Computed values

formula	system	method	remark	atoms-in-molecules (AIM) charge on O in the ground state [e]	Bader charge of O with the core hole (hole charge included) [e]	Bader electrons gained by the adsorbate upon core-hole creation (overestimates the charge transfer)
CH3-functionalized a-SiO2 with 4.1 Si-CH3 sites per nm²	O atom (bonded to C and Si of the surface) of reacted atomic O (turned into CH3O (with CH3 from the slab, on Si)), coverage 0.69 per nm²	r2SCAN on r2SCAN+rVV10 geometries	one small patch, and a learned potential made the glass; other products may be lower	-1.39	-0.77	0.38